compound & space group & functional & elastic Debye temperature [K] \\
\hline
LaY₃ intermetallic & #187 & PBEsol & 201.4 \\
cesium thallium chloride Cs₂TlCl₃ & #71 & PBEsol & 127.9 \\
W3NbC4 & Cmm2 & PBEsol & 632.8 \\
CuGaAl intermetallic & #129 & MACE-MPA-0 (machine-learned potential) & 340.3 \\
zirconium carbide Zr₆C & #162 & PBEsol & 330.4 \\
TaGeAs & #107 & LDA & 409.9 \\
MoCo4Rh2Ga & P4/mmm & SevenNet-l3i5 (machine-learned potential) & 368.6 \\
potassium gallium iodide K₄GaI₅ & #79 & PBEsol & 128.4 \\
rubidium gallium chloride RbGaCl₃ & #12 & PBEsol & 105.4 \\
Ti₂GeSi & #51 & PBEsol & 396.7 \\
Be3MgS2Se2 & R3m & PBEsol & 411.2 \\
HfZr₃C₂N₂ & #47 & PBEsol & 669.6 \\
W₂CoRu₅ intermetallic & #139 & PBEsol & 479.4 \\
CaMgLaWO₆ & #8 & PBEsol & 395.1 \\
K3InNb2O8 & P-3m1 & PBEsol & 330.5 \\
sodium zinc aluminum telluride NaZn₂AlTe₄ & #121 & HISS & 190.2 \\